formula & symmetry & theory & formation energy from the elements [eV atom⁻¹] \\
\hline
In$_{4}$Se$_{3}$Te$_{2}$ & P$\bar{3}$m1, No. 164 & rev-vdW-DF2 & -0.39 \\
BaBi$_{2}$Mg$_{2}$ & Pnma, No. 62 & r²SCAN & -0.75 \\
Cu$_{5}$LiS$_{8}$V$_{2}$ & P$\bar{4}$2m, No. 111 & HSE06 & -0.81 \\
VS3 & P1 & r²SCAN & -0.76 \\
CaDyN$_{2}$NbO$_{4}$Ti & Pc, No. 7 & MS2 & -2.59 \\
calcium-ferrite-type CaGa$_{2}$O$_{4}$ & - & r2SCAN0 & -2.49 \\
Ge$_{2}$SSe & Pmc2$_{1}$, No. 26 & rev-vdW-DF2 & -0.29 \\
Al$_{2}$La$_{8}$LuO$_{24}$Sc$_{5}$ & P$\bar{1}$, No. 2 & r²SCAN & -3.74 \\
Hf2Ge3 & Pmmn & r2SCAN+rVV10 & -0.59 \\
CdCu$_{2}$Ga$_{2}$Hg$_{3}$Mg$_{2}$Te$_{10}$ & C2, No. 5 & r2SCAN+rVV10 & -0.41 \\
Al$_{4}$Ga$_{2}$RhSr & P4/mmm, No. 123 & PBEsol & -0.55 \\
AlGe$_{2}$Mo & P4$_{2}$/mnm, No. 136 & r²SCAN & 0.01 \\